Computed values

* Y4NiRh2 [R-3m]: r2SCAN electron occupation of the 4d subshell per yttrium atom 2.0, Y 4d-band center vs. E<sub>F</sub> (occupied states) -2.12 eV, electron occupation of the 3d subshell per nickel atom 8.9, Ni 3d-band center vs. E<sub>F</sub> (occupied states) -1.76 eV, electron occupation of the 4d subshell per rhodium atom 8.4, Rh 4d-band center vs. E<sub>F</sub> (occupied states) -2.62 eV
* AuAg<sub>4</sub>Pd [No. 12]: r2SCAN principal component of the electric field gradient at the palladium site -1.39 ×10²¹ V/m², quadrupole asymmetry parameter for palladium 0.07, size of the Pd NMR quadrupolar coupling C<sub>Q</sub> 22.2 MHz, highest pure quadrupole resonance frequency of palladium 6.67 MHz
* InNiMg<sub>3</sub> [No. 12]: r2SCAN CIE 1976 lightness 86, a* 0.00, CIE b* -1, CIELAB chroma C* 1
* ZrYbRbF<sub>7</sub> [No. 63]: r2SCAN E<sub>form</sub> -3.9 eV atom⁻¹
* K5TlF6 [C2/m]: HSE06 calculated energy band gap 6.1 eV
* Au<sub>2</sub>GeTe [No. 166]: HSE06 calculated band gap with SOC 0.00 eV
* NpPrLi<sub>2</sub>O<sub>2</sub>Se<sub>2</sub> [No. 99]: r2SCAN hole effective mass in the ab plane 23 m0, m<sub>h</sub>* (∥ c) 19 m0
* GaCuY<sub>4</sub> [No. 15]: r2SCAN principal component of the electric field gradient at the copper site 8.29 ×10²¹ V/m², quadrupole asymmetry parameter for copper 0.47, size of the Cu NMR quadrupolar coupling C<sub>Q</sub> 44.1 MHz, highest pure quadrupole resonance frequency of copper 22.9 MHz, principal component of the electric field gradient at the gallium site 6.67 ×10²¹ V/m², quadrupole asymmetry parameter for gallium 0.04
* Cs4AmO4 [C2/m]: r2SCAN magnitude of m<sub>s</sub>(Am) with SOC 4.41 μ_B, total spin moment M<sub>spin</sub> with spin–orbit coupling (SOC) 4.84 μB per formula unit
* Ga<sub>3</sub>Au<sub>2</sub>Zr<sub>2</sub> [No. 63]: r2SCAN C<sub>abs</sub>/V of a small sphere in water (400–700 nm) 12 μm²/μm³, C<sub>abs</sub>/V of a small sphere in water (700–1350 nm) 3.6 μm²/μm³
* Pt<sub>2</sub>CaBaAs<sub>2</sub> [No. 164]: r2SCAN ε<sub>2</sub> at 3 eV excluding the intraband (Drude) term 6.0, ε<sub>2</sub> at 5 eV excluding the intraband (Drude) term 6.7
* Au<sub>2</sub>Pt<sub>5</sub>Hf [No. 139]: r2SCAN reflectance at 450 nm 61 %, reflectance at 550 nm 62 %, reflectance at 633 nm 60 %, reflectance at 650 nm 59 %
* TiBi<sub>2</sub>Tl<sub>3</sub>Te<sub>6</sub> [No. 12]: r2SCAN+rVV10 shifted to the HSE06 gap long-wavelength refractive index 3.98, ε<sub>∞</sub> 15.8, index of refraction at 589 nm 4.79, static electronic birefringence 0.195, optical birefringence at 589 nm 0.512, E<sub>onset</sub> (direct absorption, α = 1/μm) 1.14 eV
* C<sub>9</sub>H<sub>27</sub>Ge<sub>4</sub> [No. 148]: r2SCAN+rVV10 E<sub>form</sub> -0.1 eV atom⁻¹
* C<sub>16</sub>H<sub>12</sub>ClFO<sub>2</sub>S [No. 2]: r2SCAN+rVV10 calculated smallest direct band-gap energy E<sub>g</sub>,dir 2.83 eV
* BaGe<sub>5</sub> [No. 74]: r2SCAN Drude plasma frequency 4.84 eV, Fermi-surface rms average of v<sub>F</sub> 9.63 ×10⁵ m/s, product of electrical resistivity ρ and carrier mean free path λ 21.8 ×10⁻¹⁶ Ω m², minimum plasma frequency 1.81 eV, ω<sub>p</sub>,max 7.73 eV, resistivity × MFP along the best axis 9.03 ×10⁻¹⁶ Ω m²
* Au<sub>6</sub>AgLa<sub>2</sub> [No. 164]: r2SCAN λ at the reflectance dip 400 nm, reflectance at the local minimum of the reflection spectrum 34 %
* NbTi<sub>5</sub> [No. 38]: r2SCAN Drude plasma frequency 2.80 eV, Fermi-surface rms average of v<sub>F</sub> 2.27 ×10⁵ m/s, product of electrical resistivity ρ and carrier mean free path λ 15.2 ×10⁻¹⁶ Ω m², minimum plasma frequency 2.17 eV, ω<sub>p</sub>,max 3.55 eV, resistivity × MFP along the best axis 9.46 ×10⁻¹⁶ Ω m²
* Ta2WFe [Fm-3m]: r2SCAN magnitude of m<sub>s</sub>(Fe) with SOC 1.71 μ_B
* C<sub>5</sub>H<sub>8</sub>N<sub>6</sub>O [No. 14]: r2SCAN+rVV10 E<sub>hull</sub> 126 meV/atom, cohesion energy 4.66 eV atom⁻¹, density 1.44 g cm⁻³
* RuCoCaC<sub>2</sub> [No. 119]: r2SCAN principal component of the electric field gradient at the calcium site -2.49 ×10²¹ V/m², quadrupole asymmetry parameter for calcium 0.00, size of the Ca NMR quadrupolar coupling C<sub>Q</sub> 2.46 MHz, highest pure quadrupole resonance frequency of calcium 0.527 MHz, principal component of the electric field gradient at the cobalt site 0.91 ×10²¹ V/m², quadrupole asymmetry parameter for cobalt 0.00
* TcTlCsBr<sub>6</sub> [No. 5]: HSE06 calculated smallest direct band-gap energy E<sub>g</sub>,dir 2.31 eV
* K4CaSi3O9 [Ama2]: r2SCAN E<sub>hull</sub> 0.0 meV/atom, cohesion energy 5.43 eV atom⁻¹, density 2.83 g cm⁻³
* Gd2Co7-type Co<sub>7</sub>La<sub>2</sub>: r2SCAN with spin–orbit coupling magnetocrystalline anisotropy K 0.67 MJ/m³, MAE 0.083 meV per magnetic atom, magnetic anisotropy field H<sub>K</sub> 2.1 T, κ (magnetic hardness) 1.12, upper limit of the energy product 132 kJ/m³, spin contribution to the magnetization 0.82 T; vs lab value: Co7La2 (P63/mmc): saturation moment per atom 0.733 μB